compound; system; functional; remark; Ea relative to separately adsorbed reactants [eV]
reaction Ir(cod)(Cp)* + O* → Ir(cod)* + cyclo[CH(O)CHCHCHCH]* on Ir(211); cod: 1,5-cyclooctadiene; optB88-vdW//rev-vdW-DF2; "the same calculation in rev-vdW-DF2 missed its lab check; the path may rise further; a much lower path may exist; only an estimate, as no saddle converged"; 1.64